{"formula": "Si(110):H (1 H per top Si)", "case": "etch step (*Si)(*SiH)Si(OH)2 + H2O2(g) → (*Si)Si(OH)3 + *SiH(OH) (H2O2 breaking the Si-Si chain bond; once the site has reacted with 1 H2O), cell area 1.25 nm²", "xc": "r2SCAN+rVV10", "length of the new Si-O bond in the product (shorter of two) [Å]": 1.62, "length of the new Si-O bond in the product (longer of two) [Å]": 1.68}
{"formula": "hydroxylated α-Al2O3(0001), with 15.3 bridging OH per nm²", "case": "reaction O-Si(SiCl3)Cl2* + H2O → O-Si(SiCl3)Cl(OH)* + HCl (co-reactant's ligand exchange; following O-H* + Si2Cl6 → O-Si(SiCl3)Cl2* + HCl; the grafted Si is bonded to one O and two OH of the surface; SiCl3 = trichlorosilyl), 1.37 nm² cell", "xc": "r2SCAN+rVV10", "length of the new Si-O bond in the product [Å]": 1.72}
{"formula": "α-cristobalite SiO2(101) with 4.9 single silanols per nm²", "case": "reaction O-SiH(OH)2* + H2O → O-Si(OH)3* + H2 (co-reactant's ligand exchange; following O-H* + SiH(NMe2)3 → O-SiH(NMe2)2* + HNMe2 and then O-SiH(NMe2)2* + H2O → O-SiH(NMe2)(OH)* + HNMe2 and then O-SiH(NMe2)(OH)* + H2O → O-SiH(OH)2* + HNMe2; the grafted Si is bonded to one O of the surface), 1.63 nm² cell", "xc": "r2SCAN+rVV10", "length of the new Si-O bond in the product [Å]": 1.63, "length of the new H-O bond in the product [Å]": 0.98}
{"formula": "rutile SnO2(110), hydroxylated with 4.7 terminal OH/nm² and 4.7 bridging OH/nm²", "case": "reaction O-H* + SiH3(NiPr2) → O-SiH3* + HNiPr2 (first ligand exchange), 1.29 nm² supercell", "xc": "r2SCAN+rVV10", "remark": "other bonds change too; sensitive to the slab's thickness", "length of the new Si-O bond in the product [Å]": 1.64}